Computed values

Crystal  Space group  System  Functional  Remark  Result
intermediate of the gas-phase ligand exchange Al(CH3CH(CH3)O)(CH3)2 + SiH2Cl2 → Al(CH3)2Cl + SiH2ClOCH(CH3)2  -  singlet, both breaking and forming bonds present, off the reaction path  ωB97X-D3(BJ)  -  entropy at 298 K and 1 bar relative to the separated reactants -197.2 J/(mol K); total Hirshfeld charge on the first reactant's atoms 0.07 e
reaction [NbO(O2)(OH)(H2O)3] + H2O2 ⇌ [Nb(O2)2(OH)(H2O)3] + H2O in aqueous solution  -  ligand, in any protonation state: peroxide  ωB97M-V/SMD//B3LYP-D4 with no outer waters  not checked against measurements, and ωB97M-V/SMD's mean absolute error on binding constants is 8.1 log units  log10 of the equilibrium constant at 25 °C 3.1; standard Gibbs energy of reaction at 25 °C -17.5 kJ/mol
bare W(110) surface  -  reaction AlCl3 → AlCl2* + Cl*, slab cell with a surface area of 1.13 nm²  rev-vdW-DF2//r2SCAN+rVV10  not checked against measurements  reaction energy (from the separated reactants to the adsorbed products, with the surface annealed) -2.81 eV
diamond cubic Si  Fd-3m  Ag on Si's site next to interstitial H, charge +1, spin 1/2, about C1 symmetry, nucleus: Si with 3 Si at 2.31 to 2.38 Å and 1 Ag at 2.40 Å, 4.16 Å from the atom with the most spin  DFT-HSE06  the isotropic part lacks core polarization  isotropic ²⁹Si hyperfine coupling a -21.9 MHz; axial ²⁹Si hyperfine coupling b (A∥ = a + 2b) -12.3 MHz
a free-standing (101) film of 12 cation layers cut from polar orthorhombic (Pca21) Hf0.5Zr0.5O2  -  polar axis c, Hf and Zr in alternate planes, bare  r2SCAN+rVV10  not checked against measurements; it may have no barrier to the lower form; only metastable  effective coordination number in cation layer 7 (counted from the polarization's positive face) 6.5; effective coordination number in cation layer 8 (counted from the polarization's positive face) 6.4; effective coordination number in cation layer 9 (counted from the polarization's positive face) 6.4; effective coordination number in cation layer 10 (counted from the polarization's positive face) 6.4; effective coordination number in cation layer 11 (counted from the polarization's positive face) 6.1; effective coordination number in cation layer 12 (counted from the polarization's positive face) 4.8
dissociation of adsorbed CH2C(O)CHC(C)O into adsorbed CHC(O)CHC(C)O and H on Rh(211)  -  -  harmonic transition-state theory on RPBE//rev-vdW-DF2  -  log10 of the forward rate constant in s⁻¹ (200 °C) 2.9; log10 of the forward rate constant in s⁻¹ (300 °C) 4.7; log10 of the forward rate constant in s⁻¹ (400 °C) 6.0; log10 of the backward rate constant in s⁻¹ (300 °C, per site at unit coverages) 6.9
short-circuited SrRuO3/PbZr0.5Ti0.5O3/SrRuO3 (001) capacitor with a tetragonal P4mm film and RuO2-terminated electrodes  -  17 cation planes thick, ending in PbO, ordered alloy, cubic perovskite SrRuO3 strained to fit the film, abrupt single-domain model, planes counted from the interface that the polarization points away from  r2SCAN+rVV10  not checked against measurements  density of states at the Fermi level in cation plane 1 0.063 per eV per cation; density of states at the Fermi level in cation plane 2 0.011 per eV per cation; density of states at the Fermi level in cation plane 3 0.0014 per eV per cation; density of states at the Fermi level in cation plane 4 0.00027 per eV per cation; density of states at the Fermi level in cation plane 5 2.6e-05 per eV per cation; density of states at the Fermi level in cation plane 6 5.7e-06 per eV per cation
B + V system (two neutral atoms in free space)  -  lowest potential curve found, separated-atom asymptote set to zero  scalar-relativistic Hartree-Fock  not checked against measurements  interaction energy (0.8 Å apart) 57.55 eV; interaction energy (0.9 Å apart) 34.55 eV; interaction energy (1 Å apart) 21.42 eV; interaction energy (1.1 Å apart) 13.69 eV; interaction energy (1.2 Å apart) 9.191 eV; interaction energy (1.3 Å apart) 6.398 eV
fragmentation Ta(CH3O)2(NH)(a) → Ta(CH3O)2(a) + NH(a) on (10-11)-oriented ε-TaN with nitrogen termination  -  -  harmonic transition-state theory on r2SCAN+rVV10//rev-vdW-DF2  the same calculation in rev-vdW-DF2 missed its lab check on barriers  log10 of the forward rate constant in s⁻¹ (200 °C) 1.9; log10 of the forward rate constant in s⁻¹ (300 °C) 3.9; log10 of the forward rate constant in s⁻¹ (400 °C) 5.3; log10 of the backward rate constant in s⁻¹ (300 °C, per site at unit coverages) 7.2
amorphous SiO2 film surface with an areal OH density of 4.1/nm²  -  HfI4 adsorbed on a full inhibitor layer of butylphosphonic acid (bound by BuPO3H2 + OH* → PC4H10O3* + H2O; 3.4 per nm²), less one molecule per cell,, in-plane cell area 1.45 nm², pressure of the gas 10 Pa  transition-state theory on rev-vdW-DF2//r2SCAN+rVV10  not checked against measurements; one patch of a glass that a learned potential made; the slab has a lower form; with estimated vibrations  log10 of the equilibrium fractional coverage by the intact molecule, ignoring reactions (250 °C) 0.0
otherwise H-passivated Ge(001)-(2×1) surface  -  band of the rock of GeH3 bonded to Ge (2 modes per cell) at the reacting site before the step GeH3* → GeH* + H2(g) (at the two atoms of one dimer (Ge-GeH3 and Ge-H)), A_cell = 2.6 nm²  rev-vdW-DF2  not checked against measurements  infrared intensity (per cell, field normal to the surface) 0.8 km/mol
cyclo[C(CHCH)CCHCHCHCH](ads) + O(ads) → cyclo[C(CHCH)CCCHCHCH](ads) + OH(ads) on Mo(321)  -  -  r2SCAN+rVV10//rev-vdW-DF2  not checked against measurements  reaction energy (each species adsorbed separately) -0.20 eV
low-density non-crystalline InGaZnO4 (mass density 5.53 g/cm³)  -  O atom (bonded to 1 In and 2 Ga; to 2 In and 2 Ga without the defect; 2.28 Å from the defect) at interstitial H (charge -1; as H on metal; nearest metals Ga at 1.6 Å, In at 2.5 Å, In at 2.5 Å, Zn at 2.6 Å and Ga at 2.6 Å)  DFT-r2SCAN  such values missed their lab check; a learned potential made the glass; usually not the lowest form at this charge; the sign means little, as η is near 1  quadrupole coupling C_Q of ¹⁷O -3.03 MHz; field-gradient asymmetry η 0.95
gaseous BH2(vinyl)⁺  -  doublet, cation of: vinylborane  ωB97X-D3(BJ)  -  highest Hirshfeld spin population on one lone H on the central B 0.06; Hirshfeld spin population on the vinyl ligand 0.86
charge-compensated Al/Ge co-doped polar orthorhombic ZrO2 (Pca2_1) with Al on 6.25% and Ge on 3.12% of cation sites and vacancies on 1.56% of O sites  -  unstressed, disorder represented by a single Zr29Al2GeO63 quasirandom cell  r2SCAN+rVV10  not checked against measurements; the polar phase is strongly distorted  Hill bulk modulus 196 GPa; Hill shear modulus 79 GPa
In-Ga-Zn oxide (amorphous, 3:1:1 metal atomic ratio)  -  In atom (neighbours O at 2.10, 2.12, 2.13, 2.20 and 2.23 Å; nearest metal Zn at 2.87 Å; 2.47 Å from the defect) at interstitial H (charge +1; as a hydroxyl; nearest metals In at 2.5 Å, Zn at 2.6 Å, In at 2.8 Å, In at 2.8 Å and Zn at 2.8 Å)  HSE06 ΔSCF on r2SCAN geometries  not checked against measurements; a learned potential made the glass; includes a lasting rearrangement of the glass; without the cell's charged background, about 0.2 eV higher per unit of positive charge  core-level In 3d binding-energy shift (relative to its element's mean in the defect-free film) 0.27 eV
reaction Sc(MeCp)3* → Sc(cyclo[C(CH2)CHCHCHCH])(MeCp)2* + H* on Al/Sc-terminated Al3Sc(111)  -  -  harmonic transition-state theory on r2SCAN+rVV10//rev-vdW-DF2  the same calculation in rev-vdW-DF2 missed its lab check on barriers  log10 of the forward rate constant in s⁻¹ (200 °C) 1.5; log10 of the forward rate constant in s⁻¹ (300 °C) 3.6; log10 of the forward rate constant in s⁻¹ (400 °C) 5.0; log10 of the reaction probability per collision from the gas (300 °C) -1.6
hydroxylated monoclinic HfO2(001), with 7.6 bridging OH per nm²  -  surface O atom (bonded to 2 Hf, and to Hf of the adsorbate; 0.1 Å below the adsorbate-free surface's top heavy atom) beside reacted Hf(NMe2)4 (turned into C8H25HfN4 (with H from the slab, on Hf and O)), coverage 0.95 per nm²  PBEsol ΔSCF on r2SCAN+rVV10 geometries  its lab check passed, but had no case like this; other products may be lower  core-level O 1s binding energy (from the vacuum level of the adsorbate-free surface, calibrated to one measured line) 535.17 eV; core-level O 1s binding-energy shift (relative to the substrate's own line) -0.23 eV
clean β-Si3N4(0001) surface  -  surface N atom (bonded to 2 Si, and to Si of the adsorbate; 0.1 Å below the adsorbate-free surface's top heavy atom) beside reacted SiMe3Cl (split into C3H8Si (on N and Si), H (on N) and Cl (on Si)), coverage = 0.67/nm2  r2SCAN+rVV10  the surface is metastable, as it has a lower form; other products may be lower  shortest bond length N-Si 1.72 Å; longest bond length N-Si 1.76 Å; bond length N-Si (to the adsorbate) 1.80 Å
zincblende Al0.83Sc0.17N with 2.08% Y cation substitution  -  unstressed, disorder represented by a single Al39Sc8YN48 quasirandom cell  r2SCAN+rVV10  not checked against measurements  energy relative to the wurtzite phase 76.4 meV per formula unit
In2O3 in the amorphous state  -  O atom (bonded to 3 In; 3.15 Å from the defect) at an O vacancy (charge +2; the missing O was bonded to 3 In; nearest metals In at 2.2 Å, In at 2.4 Å, In at 2.6 Å, In at 3.2 Å and In at 3.6 Å)  DFT-r2SCAN  such values missed their lab check; a learned potential made the glass  quadrupole coupling C_Q of ¹⁷O 6.03 MHz; field-gradient asymmetry η 0.51
wurtzite GaN  -  K-on-Ga substitution (K_Ga), charge state -2, free-carrier scattering neglected, defect concentration 1 × 10²⁰ cm⁻³, T = 300 K, RTA  HSE06 (partly with r2SCAN force constants) + T-matrix and Boltzmann transport  the same calculation in r2SCAN missed its lab check on dopants that give free carriers; the defect's scattering is probably a little low  phonon frequency (below which 50% of the heat is carried) 2.0 THz; phonon mean free path (below which 50% of the heat is carried) 660 nm
the gas-phase dissociation SnMe3(vinyl)⁺ → SnMe3⁺ + C2H3  -  -  ωB97M-V//ωB97X-D3(BJ)  not checked against measurements  dissociation energy at 0 K 1.04 eV
In-Ga-Zn oxide (amorphous, 5:1:6 metal atomic ratio)  -  O atom (bonded to 3 In and 1 Zn; 3.89 Å from the defect) at an O vacancy holding two H (charge +2; as one H on metal and a hydroxyl; the missing O was bonded to 1 In and 3 Zn; nearest metals Zn at 1.8 Å, In at 2.0 Å, Zn at 2.4 Å, Zn at 2.4 Å and In at 3.6 Å)  DFT-r2SCAN  such values missed their lab check; a learned potential made the glass; includes a lasting rearrangement of the glass  quadrupole coupling C_Q of ¹⁷O 2.66 MHz; field-gradient asymmetry η 0.53